With DFT-PBE, we obtain for Li₃Ag₃PAs (space group P3m1, #156) a mean atomic volume of 17.1 Å³ per atom.
With DFT (LDA), we obtain for ordered Na₀.₅Li₀.₅Br (space group P4/mmm, #123) a compression modulus of 29 GPa.